DFT results

Calculations on Ra2ZnF6 (P-3m1) with DFT-PBEsol yield an εs of 14.4.
With DFT-PBEsol, we obtain for rhombohedral BeZn3Se3Te (R3m, no. 160) (remark: doubtful) an εs of 10.3.
With DFT-r2SCAN, we obtain for monoclinic La3NOS2 (C2/m, no. 12) (+0.75% [100]/[010] shear strain) an εs of 17.8.
With DFT-r2SCAN, we obtain for Li2CdSiSeS2Te (P1) an εs of 8.3.